Task: estimate the r²SCAN result for rhombohedral Gd3Lu5O12 (R-3) (remark: the magnetic order is undecided).
Answer: total magnetic moment per atom 0.0 μ_B/atom

Task: estimate the r²SCAN result for trigonal N5Ti4Y (P3).
Answer: total magnetic moment per atom 0.0 μ_B/atom

Task: estimate the LAK result for orthorhombic CsNa2P3Rb2Si (Cmce).
Answer: total magnetic moment per atom 0.0 μ_B/atom

Q: What does HSE give for orthorhombic B6CeFeMn (Pbam)?
A: The calculated bandgap is 0.0 eV.

Q: What does r²SCAN give for FeNi3Al4 (Im-3m)?
A: The enthalpy of formation is -0.6 eV per atom.

Task: estimate the r²SCAN result for Ba3Y2P4 (R32).
Answer: atomic volume 33 Å^3/atom

Q: What does r²SCAN give for cubic Al2S4Zn (Fd-3m)?
A: The total magnetic moment per atom is 0.0 μ_B/atom.

Q: What does r²SCAN give for the (20-1) surface of Lu2TaMnC3 (Cm)?
A: The surface energy σ is 2.2 J/m2.